Computed values

r2SCAN+rVV10 gives Li<sub>9</sub>AgCd<sub>2</sub> (P-3m1, No. 164) a mass per unit volume of 3.11 g/cm3, a formation energy ΔE<sub>cp</sub> relative to the most competing phases of 5 meV/atom, a cohesion energy of 1.83 eV atom⁻¹ and a N(E<sub>F</sub>) of 0.40 per eV per atom. r²SCAN predicts that LiNi<sub>5</sub>Ge<sub>3</sub> (P6<sub>3</sub>/mcm, No. 193) has a mass per unit volume of 8.13 g/cm3, a formation energy ΔE<sub>cp</sub> relative to the most competing phases of 49 meV/atom, a cohesion energy of 4.30 eV atom⁻¹ and a N(E<sub>F</sub>) of 0.49 per eV per atom. r²SCAN predicts that Mn<sub>5</sub>Os<sub>3</sub> (Cmmm, No. 65) has a mass per unit volume of 13.04 g/cm3, a cohesion energy of 5.14 eV atom⁻¹ and a N(E<sub>F</sub>) of 0.56 per eV per atom. r2SCAN+rVV10 gives NiRh<sub>2</sub>Zn<sub>3</sub> (P-3m1, No. 164) a mass per unit volume of 10.10 g/cm3, a formation energy ΔE<sub>cp</sub> relative to the most competing phases of 0 meV/atom, a cohesion energy of 3.99 eV atom⁻¹ and a N(E<sub>F</sub>) of 0.40 per eV per atom. r²SCAN predicts that Li<sub>5</sub>Cu<sub>4</sub>P<sub>6</sub> (Immm, No. 71) has a mass per unit volume of 3.74 g/cm3, a formation energy ΔE<sub>cp</sub> relative to the most competing phases of -21 meV/atom, a cohesion energy of 3.44 eV atom⁻¹ and a N(E<sub>F</sub>) of 0.22 per eV per atom. r2SCAN+rVV10 gives Sr<sub>4</sub>Hf<sub>3</sub>TiO<sub>12</sub> (Im-3m, No. 229) a mass per unit volume of 7.00 g/cm3, a formation energy ΔE<sub>cp</sub> relative to the most competing phases of 43 meV/atom and a cohesion energy of 6.97 eV atom⁻¹. r²SCAN gives Mo<sub>9</sub>Se<sub>11</sub> (P6<sub>3</sub>/m, No. 176) a mass per unit volume of 5.96 g/cm3, a formation energy ΔE<sub>cp</sub> relative to the most competing phases of 52 meV/atom, a cohesion energy of 4.49 eV atom⁻¹ and a N(E<sub>F</sub>) of 0.45 per eV per atom. r2SCAN+rVV10 gives RbCuMnSe<sub>2</sub> (I-4m2, No. 119) a mass per unit volume of 5.15 g/cm3, a formation energy ΔE<sub>cp</sub> relative to the most competing phases of -20 meV/atom and a cohesion energy of 3.72 eV atom⁻¹. r2SCAN+U gives SrCa<sub>3</sub>V<sub>4</sub>O<sub>12</sub> (Pm, No. 6) a mass per unit volume of 4.57 g/cm3 and a formation energy ΔE<sub>cp</sub> relative to the most competing phases of 20 meV/atom. r²SCAN predicts that Ti<sub>5</sub>Sb<sub>3</sub> (Pnma, No. 62) has a mass per unit volume of 6.57 g/cm3, a formation energy ΔE<sub>cp</sub> relative to the most competing phases of -3 meV/atom, a cohesion energy of 4.44 eV atom⁻¹ and a N(E<sub>F</sub>) of 0.67 per eV per atom. r2SCAN+rVV10 predicts that LaIn2Bi (P4/mmm) has a mass per unit volume of 8.52 g/cm3, a formation energy ΔE<sub>cp</sub> relative to the most competing phases of 19 meV/atom, a cohesion energy of 3.65 eV atom⁻¹ and a N(E<sub>F</sub>) of 0.48 per eV per atom. r²SCAN predicts that PdAu (R-3m) has a mass per unit volume of 15.56 g/cm3, a formation energy ΔE<sub>cp</sub> relative to the most competing phases of 37 meV/atom, a cohesion energy of 3.84 eV atom⁻¹ and a N(E<sub>F</sub>) of 0.57 per eV per atom. r2SCAN+U+rVV10 predicts that Ga2VO4 (Imma) has a mass per unit volume of 5.82 g/cm3, a formation energy ΔE<sub>cp</sub> relative to the most competing phases of 43 meV/atom and a N(E<sub>F</sub>) of 0.05 per eV per atom. r²SCAN gives MnN (F-43m, No. 216) a mass per unit volume of 5.22 g/cm3, a formation energy ΔE<sub>cp</sub> relative to the most competing phases of 149 meV/atom, a cohesion energy of 4.45 eV atom⁻¹ and a N(E<sub>F</sub>) of 0.69 per eV per atom. r²SCAN predicts that Mo3Ni (Pm-3n) (no spin) has a mass per unit volume of 10.04 g/cm3, a cohesion energy of 5.32 eV atom⁻¹ and a N(E<sub>F</sub>) of 1.046 per eV per atom. r²SCAN predicts that Li<sub>18</sub>Ta<sub>17</sub>TcO<sub>36</sub> (Cm, No. 8) (nonmagnetic calculation) has a mass per unit volume of 9.41 g/cm3 and a cohesion energy of 6.31 eV atom⁻¹.